Simulation summary

low-density non-crystalline InGaZnO4 (mass density 5.53 g/cm³), Zn atom (neighbours O at 1.85, 1.90 and 1.93 Å; nearest metal Ga at 3.01 Å; 2.41 Å from the defect) at an O vacancy holding one H (charge 0; as H on metal; the missing O was bonded to 2 In and 1 Zn; nearest metals In at 1.9 Å, In at 2.3 Å, Zn at 2.4 Å, In at 3.2 Å and Zn at 3.3 Å) / HSE06 on r²SCAN geometries (remark: a learned potential made the glass; this form is never the stable one in HSE06) / l = 0 component of the spin population in the atom's PAW augmentation sphere 0.001 electrons / atomic p spin population (PAW sphere) 0.004 electrons / d contribution to the atomic spin moment inside the PAW sphere 0.003 electrons